{"formula": "CeAuIn", "sg": "P-62m", "xc": "DFT-r2SCAN", "elastic stiffness C11 [GPa]": 120, "elastic stiffness C12 [GPa]": 41.4, "elastic stiffness C13 [GPa]": 69.1, "elastic stiffness C33 [GPa]": 111, "elastic stiffness C44 [GPa]": 43.6}